Calculated properties

PBEsol predicts that anatase-type zirconium dioxide (space group I4₁/amd) has an energy relative to the Pbcn phase of -1.65 meV/atom.
RPA@r2SCAN predicts that anatase titania has an energy relative to the Pbcn phase of 9.51 meV/atom.
MACE-MPA-0 (machine-learned potential) predicts that anatase-type stannic oxide has an energy relative to the Pbcn phase of 59.08 meV/atom.
PET-OMat-S (machine-learned potential) predicts that carbon diselenide (CSe₂) (space group Pa3̄) (remark: doubtful: it includes the strain energy of another functional's geometry) has an energy relative to the Pbcn phase of -3.99 meV/atom.